DFT results

HSE06 (partly with r²SCAN force constants) + T-matrix and Boltzmann transport predicts that a silicon-on-oxygen substitution in c-indium sesquioxide (1E20 defects/cm3 of charge +4, Si shifted off its lattice site (interstitial-like, adjacent vacancy), phonon scattering by carriers not included) (remark: the same calculation in r2SCAN missed its lab check on dopants that give free carriers; the defect's scattering is probably a little low) has a lattice thermal conductivity κL at 300 K for a boundary mean free path of 20 nm of 2.62 W/(m·K), a lattice thermal conductivity κL at 300 K for a boundary mean free path of 100 nm of 3.40 W/(m·K) and a lattice thermal conductivity κL at 300 K for a boundary mean free path of 1000 nm of 4.81 W/(m·K).
r²SCAN-D4/SMD//B3LYP-D4 gives the aqueous-phase oxidation of SiH₂(SiH₃)-SiH₃ (a model cluster for silicon) by HO₂⁻ at the Si-Si bond (1 M etchant, +2 explicit H2O, multi-step oxidation) (remark: this method missed its lab check; the vibrations don't confirm a saddle) a relative Gibbs energy of TS1 (Si-O formation, 25 °C, separated reactants taken as zero) of 32.4 kJ mol⁻¹.
DFT-r2SCAN predicts that an added W atom in a-SiCN:H (H content 39 at.%) (charge state q = +1, lowest-energy site per supercell, averaged over supercells) (remark: the glass is a bond-switching model) has a W Bader charge of 1.43 e and a total magnetic moment of 1 μB.
HSE06+D3(BJ)//r²SCAN+rVV10 predicts that a single O atom adsorbed on monolayer MoTe₂ (remark: not checked against measurements) has an adsorption energy relative to the free atom (negative = bound) of -2.522 eV.
DD-RSH-CAM gives an iridium-on-gallium substitution in Al₃GaP₄ in P4̄3m (alloy with an ordered atomic arrangement) a zero-phonon transition energy for electron capture by the q = +1 defect of 1.44 eV, a lattice reorganization energy λ (e⁻ capture, initial q = +1) of 0.23 eV, an average phonon energy for electron capture in charge state +1 of 41 meV, a S (Huang–Rhys, lower bound) for e⁻ capture at q = +1 of 5.6, a classical barrier height Eb for radiationless electron capture at defect charge +1 of 1.61 eV and a free-to-bound emission peak (radiative electron capture, initial q = +1) of 1.22 eV.
HSE06 ΔSCF on r²SCAN+rVV10 geometries gives a C atom (bonded to 2 H and C, and to N of the surface) of intact adsorbed C2H4 on beta-Si₃N₄ (0001) (clean surface) (surface concentration Γ = 0.67 nm⁻²) (remark: not checked against measurements; the surface is metastable, as it has a lower form) a C 1s XPS chemical shift referenced to the C atom bonded to C and 2 H in the free C₂H₄ molecule of 0.63 eV.
r²SCAN+rVV10 predicts that the (0001) surface of bismuth triselenide in R3̄m (tetradymite structure, 19.6 Å-thick slab, relaxed in a 1×1 surface cell, cut between atomic planes 2.80 Å apart, Se-terminated on both faces) (remark: may be a surface state) has a binding energy of the highest occupied state relative to the vacuum level of 5.90 eV.
ωB97M-V/SMD//B3LYP-D4 with no outer waters predicts that the complexation reaction [Fe(H₂O)₆]³⁺ + C₆H₁₈N₄ = [Fe(C₆H₁₉N₄)(OH)(H₂O)₂]³⁺ + 3 H₂O in water (ligand, in any protonation state: triethylenetetramine) (remark: this method missed its lab check; the method's mean absolute error on like measurements is 9.3 log units) has a lg K for complex formation at 25 °C of 35.6 and a ΔG° of reaction at 25 °C of -203.0 kJ mol⁻¹.
DFT-r2SCAN predicts that oxygen in an interstitial position in nickel monosilicide in Pnma (most stable position, O coordination: 1 Si + 3 Ni, O source: O₂(g)) (remark: not checked against measurements) has a heat of solution without zero-point correction of 0.00 eV and a dissolution energy including zero-point vibrational energy of 0.04 eV.
r²SCAN+rVV10 predicts that the reaction Si-N + HCl → Si-Cl + H-N of one molecule with one Si-N bond in Si₄O₅N₂ (amorphous) (attack at Si bearing 2 O and 2 N, one 1.73 Å bond chosen as representative, leaving N attached to 3 Si with its other bonds 123° and 125° from it) (remark: this method missed its lab check on reaction energies; a learned potential made the glass; the attacked bond doesn't fully break) has an E(product) − E(empty glass) − E(free molecule) of 0.30 eV.
DFT-r2SCAN predicts that Mg_Al at the As core of the 30° Shockley partial dislocation in aluminium arsenide in F4̄3m (Burgers vector 1/6⟨112⟩, line along ⟨110⟩, glide plane (111), core structure: glide set, with its core atoms paired along the line, one defect per 16.1 Å of line) has a dNN(Mg) at the dislocation core, q = -1 of 2.57 Å, a Löwdin Q(Mg), core site, charge state -1 of 1.44 e, a distance of the lowest-energy site from the dislocation core centre, charge state -1 of 1.9 Å and an excess Voronoi volume, in the undecorated dislocation core, of the lowest-energy site for defect charge -1 of 7.8 %.
rev-vdW-DF2 gives a Ga monomer on bare AlN(101̄0) (remark: the same calculation in r2SCAN+rVV10 missed its lab check on barriers) a ΔE_hop, easy direction of 0.153 eV.
r²SCAN+rVV10 predicts that InMe3 adsorbed on bare tetragonal W2N(001), of the β-Mo2N type (coverage 0.68 per nm², reacted: split into InCH3 (on W) and 2 × CH3 (on W), 2 In-C bonds opened) (remark: this method missed its lab check; the surface is metastable, as it has a lower form) has an E_ads for reactive adsorption from the gas phase (negative if exothermic) of -4.02 eV.
HSE06 ΔSCF on r²SCAN+rVV10 geometries predicts that a C atom (bonded to 3 H and C) of intact adsorbed EtSH on hydroxylated α-Al₂O₃(11̄02) surface with 4.1 terminal and 4.1 bridging OH groups per nm² (surface concentration Γ = 0.82 nm⁻²) (remark: not checked against measurements; at best metastable, as a reacted form is lower) has a shift in carbon 1s binding energy from that of C bonded to 3 H and C in ethyl mercaptan vapor of -0.73 eV.
DFT-r2SCAN predicts that an In atom (bonded to 6 O; to 5 O without the defect; 2.82 Å from the defect) at interstitial H (charge +1; as a hydroxyl; nearest metals In at 2.7 Å, Zn at 2.7 Å, In at 2.8 Å, In at 2.9 Å and In at 3.2 Å) in amorphous indium zinc oxide with an atomic In:Zn ratio of 5:1 (remark: such values missed their lab check, which had only other elements; a learned potential made the glass; includes a lasting rearrangement of the glass) has a ¹¹⁵In NQCC (C_Q) of 340 MHz and a quadrupole asymmetry parameter η of 0.26.
r²SCAN with a full core hole predicts that an O atom (neighbours Ga at 1.82 Å (which has 4 O), Zn at 1.97 Å (4 O), Zn at 2.02 Å (5 O), Zn at 2.03 Å (5 O)) in amorphous In-Ga-Zn-O (In:Ga:Zn = 5:1:6) (quench 7, defect-free, rearranged to lower energy, 1 eV broadening, energies calibrated to expt. ZnO peak) (remark: not checked against measurements; a learned potential made the glass) has an oxygen K-shell absorption cross-section σ at the spectrum's only peak of 1.40 Mb.